{"compound": "BaZnGa", "space_group": "P63/mmc", "method": "LDA", "density of states within about 0.4 eV of the Fermi level [states/eV per atom]": 0.860}
{"compound": "(010)-oriented Ag5Al surface", "space_group": "No. 65", "system": "film thickness 18.1 Å", "method": "HISS", "remark": "doubtful", "density of states within about 0.2 eV of the Fermi level [states/eV per atom]": 0.256}
{"compound": "Hf3RhPd2Al3", "system": "(10-10) film, about 12 Å thick (on the ordered crystal's own axes), with Ag for the outermost Pd", "method": "PBEsol", "mean distance to the nearest neighbour [Å]": 2.619, "height between the outermost atoms [Å]": 10.64, "distance from a replaced site to the nearest atom of the rest of the film [Å]": 2.645}
{"compound": "CoCuNi", "space_group": "No. 99", "system": "neutral Cu_Co defect (next to 4 Co, 4 Cu and 4 Ni), 54-atom supercell", "method": "r2SCAN", "density of states within about 0.4 eV of the Fermi level [states/eV per atom]": 0.848, "spin polarisation near the Fermi level [%]": -64.27, "net spin moment of the cell [μB]": 43.03, "largest spin moment on one atom [μB]": 1.987}
{"compound": "Ca2CdI6", "space_group": "No. 162", "system": "free-standing 2D crystal, 4 monolayers", "method": "HSE06+D3", "remark": "doubtful: the cell may not be fully relaxed", "height between the outermost atoms [Å]": 24.45, "mean spacing of the layers [Å]": 6.988}
{"compound": "(10-10)-oriented LuNaO2 surface", "space_group": "No. 166", "system": "film thickness 9.5 Å", "method": "PBEsol", "ionization potential [eV]": 2.8}
{"compound": "Ba4MnTaO8", "space_group": "Cmmm", "system": "neutral H interstitial, 28-atom cell", "method": "r2SCAN", "largest shift of a host atom [Å]": 0.331}
{"compound": "In2SeTe", "system": "free-standing 2D crystal", "method": "HSE06", "remark": "doubtful", "electron affinity [eV]": 4.2}
{"compound": "(010)-oriented Mg2RaS3 surface", "space_group": "No. 71", "system": "film thickness 5.2 Å", "method": "HSE06", "surface energy [J/m²]": 0.4}
{"compound": "Al3CuRu2", "space_group": "No. 123", "method": "r2SCAN", "lattice constant a [Å]": 3.036, "lattice constant c [Å]": 8.592, "density [g/cm³]": 7.269, "mean distance to the nearest neighbour [Å]": 2.545, "shortest distance between two atoms [Å]": 2.509}
{"compound": "BaPPd", "system": "film, in (11-20) orientation,, about 8 Å thick, orientation given in the ordered crystal's axes, with strontium in place of the outermost barium", "method": "PBEsol", "density of states within about 0.2 eV of the Fermi level [states/eV per atom]": 0.758}
{"compound": "OZn", "method": "HSE06", "calculated band gap [eV]": 2.5, "measured": "band gap 3.35 eV (hexagonal)"}
{"compound": "(110)-oriented CNb6P2 surface", "space_group": "No. 12", "system": "film thickness 6.3 Å", "method": "PBEsol", "work function [eV]": 3.7}
{"compound": "Fe2Pd8Sb", "space_group": "No. 12", "method": "PBEsol", "volume [Å³ per atom]": 15}
{"compound": "Cu2Rb2Te4Ti", "space_group": "No. 21", "system": "Sb_Te defect, 1 out of 16", "method": "HISS", "calculated gap between filled and empty levels [eV]": 0.785, "net spin moment of the cell [μB]": 1, "largest spin moment on one atom [μB]": 0.273}
{"compound": "Hf2V3Rh", "space_group": "R-3m", "system": "neutral Hf-on-V antisite, 24-atom cell, from the pure elements", "method": "PET-OMat-S (machine-learned potential)", "formation energy [eV]": 0.8}
{"compound": "BrCa2ClS2Tl2", "space_group": "No. 6", "method": "rev-vdW-DF2", "volume [Å³ per atom]": 29}
{"compound": "BaW3Se3", "space_group": "P63/m", "method": "optPBE-vdW", "volume [Å³ per atom]": 23}
{"compound": "C2CsO2", "space_group": "No. 12", "system": "N_C defect, 1 out of 16", "method": "r2SCAN", "lattice constant a [Å]": 11.14, "lattice constant b [Å]": 7.000, "lattice constant c [Å]": 4.836, "mean distance from the doped site to its nearest neighbour [Å]": 1.317, "change in volume per atom [%]": -0.079}
{"compound": "CoCu3Ni", "system": "film, in (11-20) orientation,, ≈7 Å thick, Co → Ir substitution at the outermost Co sites", "method": "HSE06", "remark": "doubtful", "work function [eV]": 4.4}
{"compound": "IrCoCuAl", "space_group": "F-43m", "system": "(110) surface, 8.2 Å film", "method": "PBEsol", "net magnetic moment [μB per atom]": 0.4}
{"compound": "(101)-oriented Sn2V surface", "space_group": "No. 140", "system": "film thickness 6.2 Å", "method": "HSE06", "remark": "doubtful: it includes the strain energy of another functional's geometry", "surface energy [J/m²]": 0.7}
{"compound": "BaMoO3", "space_group": "R-3m", "system": "Ce substituting for Ba, 1 in 7", "method": "PBEsol", "density of states within about 0.4 eV of the Fermi level [states/eV per atom]": 0.788}
{"compound": "TiCr3Te8", "space_group": "R-3m", "method": "LDA", "net magnetic moment [μB per atom]": 0.6}